compound & symmetry & case & method & work function [eV] \\
\hline
(211) HfTaNi surface & P4/mbm, #127 & no spin & r²SCAN & 4.21 \\
(211) L12 Fe₃Ge surface & - & - & r²SCAN & 4.46 \\
(112̄1) RbAg₃Au₂ surface & P6/mmm, #191 & - & r²SCAN & 3.35 \\
(311) FeNi₂ surface & Cmmm, #65 & - & r²SCAN & 4.98 \\
(110) CuAuBe₂ surface & Fm3̄m, #225 & - & r²SCAN & 5.06 \\
(101̄7) La₂IrTe surface & R3̄m, #166 & - & r²SCAN & 3.69 \\
(110) D03 Fe₃Ni surface & - & - & r²SCAN & 4.82 \\
(101̄0) Sc₄AlO₃ surface & P6₃/mmc, #194 & - & r²SCAN & 3.20 \\
(001) CaZrSb surface & I4/mmm, #139 & - & r²SCAN & 2.24 \\
(010) Sc₃O₄ surface & Cmmm, #65 & - & r²SCAN & 1.89 \\
Ra3Sn & Pnma & (031) surface & r²SCAN & 2.52 \\
(041) PaTe₅ surface & Cmcm, #63 & - & r2SCAN+rVV10 & 4.70 \\
Hf5Ge3B & P63/mcm & (10-10) surface & r²SCAN & 4.46 \\
(201) Ho₄CSe₃ surface & Cmmm, #65 & - & r²SCAN & 2.59 \\
(111) Na₄Pd₂O surface & P4/nmm, #129 & - & r²SCAN & 2.62 \\
(011̄8) CaYHf₂N₄ surface & R3̄m, #166 & - & r²SCAN & 1.75 \\
(101̄1) Sc₂MoTc₃ surface & P6₃/mmc, #194 & - & r²SCAN & 3.37 \\
(101̄1) LaGa₂ surface & P6/mmm, #191 & - & r²SCAN & 3.63 \\
(102) Ca₅Sm₂Rh surface & P2₁/m, #11 & - & GGA-PBEsol & 2.79 \\
(0001) Co₄PtGa₅ surface & R3̄m, #166 & - & r²SCAN & 4.93 \\
(112̄1) HgCd₂ surface & P6₃/mmc, #194 & - & r2SCAN+rVV10 & 4.12 \\
(010) Pd₃CuH₄ surface & Pbam, #55 & - & r²SCAN & 5.21 \\
BiTh2Te3 & P-4m2 & (001) surface & r2SCAN+rVV10 & 3.72 \\
(041) GdFeNi₄ surface & Cmmm, #65 & - & r²SCAN & 3.86 \\